Simulation summary

Q: What does r2SCAN+rVV10 give for RbNbB6O12 in R-3c?
A: The heat of formation is -2.65 eV/atom.